With r²SCAN, we obtain for MgNb2CO2 in P-3m1 a net spin moment of 0.0 μ_B/atom. With r²SCAN, we obtain for rhombohedral Zr3Li2N4 in R-3m an average volume per atom of 11 A^3/atom.